Calculated properties

Calculations on Si(CH3)4 + CF3 → Si(CH2)(CH3)3 + CHF3 (abstraction, gas phase) with ωB97X-D3(BJ) yield a ΔS‡ (298 K, 1 bar, doublet path, vs. separated reactants) of -131.2 J/(mol K) and a ZPE correction to the doublet barrier height measured from the isolated reactants of -11.0 kJ mol⁻¹.

Calculations on the gas-phase abstraction Sc(MeCp)3 + OH → Sc(cyclo[C(CH2)CHCHCHCH])(MeCp)2 + H2O with ωB97X-D3(BJ) yield a ΔS‡ (298 K, 1 bar, doublet path, vs. separated reactants) of -156.2 J/(mol K) and a ZPE correction to the doublet barrier height measured from the isolated reactants of -3.3 kJ mol⁻¹.